DFT results

Si(100)-(2×1), with one H on each dimer atom, then modified (added HF: 1.7 per nm²), recoil ejection of F from the surface, kick along the outward normal to the F atom, which has 1 F-Si bond to the surface and lies 0.13 Å below the highest atom, 1.18 nm² cell at 0 K, one trajectory after a recoil of 7.781 eV
functional: r2SCAN molecular dynamics
m(F) within the atomic spheres at t = 6.26 fs: 0.00 Bohr magnetons
m(F) within the atomic spheres at t = 13.45 fs: 0.00 Bohr magnetons
m(F) within the atomic spheres at t = 20.51 fs: 0.00 Bohr magnetons
m(F) within the atomic spheres at t = 31.01 fs: 0.00 Bohr magnetons
m(F) within the atomic spheres at t = 43.01 fs: 0.45 Bohr magnetons
m(F) within the atomic spheres at t = 58.01 fs: 0.50 Bohr magnetons